formula & system & functional & r(Ba–F) [Å] & min. Ba–water bond length [Å] & length of the longest barium–water bond [Å] \\
\hline
[BaF(H$_{2}$O)$_{7}$]+ in aqueous media & distorted dodecahedral, singlet & B3LYP-D4/C-PCM with no outer waters & 2.576 & 2.810 & 3.066 \\